PBEsol ΔSCF on r2SCAN geometries run on zincblende zinc(II) sulfide (F-43m), complex formed by a vacancy on the zinc sublattice and a vacancy on the sulfur sublattice, charge 0, atom: Zn with 4 S at 2.27 to 2.38 Å, 3.7 Å from the defect (remark: such values missed their lab check, which had only other elements) finished: core-level Zn 2p binding-energy shift (relative to the perfect crystal) = -0.35 eV